r²SCAN on HSE06 geometries run on diamond cubic Si [Fd-3m], Ge on Si's site next to Zn on Si's site, charge -1, spin 1/2, about Cs symmetry, nucleus: Si with 4 Si at 2.36 Å, 5.91 Å from the atom with the most spin, mean of 2 alike (remark: sensitive to the k-mesh; the isotropic part lacks core polarization) finished: ²⁹Si isotropic hyperfine coupling constant = -8.09 MHz, b(²⁹Si) (A∥ = a + 2b) = -1.87 MHz